{"compound": "La2Sn2O7", "space_group": "Fd-3m", "system": "Ba substituting for La, 1 in 8", "method": "hybrid DFT (HSE06)", "remark": "doubtful", "total spin magnetic moment of the cell [μ_B]": 0.998}
{"compound": "KCdCl3", "space_group": "Imma", "system": "O substituting for Cl (4-fold site), 1 in 18", "method": "DFT (LDA)", "total spin magnetic moment of the cell [μ_B]": 1, "maximum spin magnetic moment on a single atom [μ_B]": 0.940}
{"compound": "rhombohedral PbHfO3", "space_group": "R3c", "system": "aluminum-on-lead substitution, 1/6 substitution", "method": "DFT (PBEsol)", "total spin magnetic moment of the cell [μ_B]": 1, "maximum spin magnetic moment on a single atom [μ_B]": 0.159}
{"compound": "tetragonal UPS", "space_group": "P4/nmm", "system": "neutral phosphorus vacancy defect, 24 atoms per supercell", "method": "HSE12", "remark": "doubtful", "total spin magnetic moment of the cell [μ_B]": 20.09}
{"compound": "tetragonal GdCuOSe", "space_group": "P4/nmm", "system": "antimony-on-selenium substitution, 1/8 substitution", "method": "vdW-DF2", "remark": "doubtful", "total spin magnetic moment of the cell [μ_B]": 55.67, "maximum spin magnetic moment on a single atom [μ_B]": 6.730}
{"compound": "Gd2Ti2O7", "space_group": "Fd-3m", "system": "V substituting for Ti, 1 in 8", "method": "DFT (PBEsol)", "total spin magnetic moment of the cell [μ_B]": 57, "maximum spin magnetic moment on a single atom [μ_B]": 6.829}
{"compound": "tetragonal Y2Co4Si3P", "space_group": "P4mm", "system": "neutral yttrium vacancy defect (next to 8 Co, 4 P and 4 Si), 40 atoms per supercell", "method": "DFT (r2SCAN)", "remark": "doubtful", "total spin magnetic moment of the cell [μ_B]": 4.697, "maximum spin magnetic moment on a single atom [μ_B]": 0.680}
{"compound": "hexagonal Fe3GaSn2", "space_group": "P6/mmm", "system": "neutral tin-on-gallium antisite defect, 36 atoms per supercell", "method": "r²SCAN+rVV10", "remark": "doubtful", "total spin magnetic moment of the cell [μ_B]": 0.112, "maximum spin magnetic moment on a single atom [μ_B]": 2.511}
{"compound": "cubic BaSnF6", "space_group": "Fm-3m", "system": "neutral interstitial copper, 32 atoms per supercell", "method": "optB86b-vdW", "total spin magnetic moment of the cell [μ_B]": 1, "maximum spin magnetic moment on a single atom [μ_B]": 0.303}
{"compound": "rhombohedral NiCdF6", "space_group": "R-3", "system": "neutral cadmium-on-nickel antisite defect, 32 atoms per supercell", "method": "EV93", "total spin magnetic moment of the cell [μ_B]": 2.003, "maximum spin magnetic moment on a single atom [μ_B]": 0.297}
{"compound": "3R β-CuCNS", "space_group": "R3m", "system": "Se substituting for N, 1 in 13", "method": "DFT (r2SCAN)", "total spin magnetic moment of the cell [μ_B]": 1, "maximum spin magnetic moment on a single atom [μ_B]": 0.372}
{"compound": "Sr2AlNbO6", "space_group": "Fm-3m", "system": "Na substituting for Nb, 1 in 4", "method": "DFT (PBEsol)", "remark": "doubtful: the moment doesn't fit the electron count, so bands are partly filled on this k-mesh", "total spin magnetic moment of the cell [μ_B]": 2.889, "maximum spin magnetic moment on a single atom [μ_B]": 0.274}